{"compound": "iodine dioxide fluoride (IO2F)", "space_group": "P2_12_12_1", "system": "(101) slab, F termination above O", "method": "r²SCAN+rVV10", "outward displacement of the outermost F atoms relative to the slab centre [Å]": 0.01}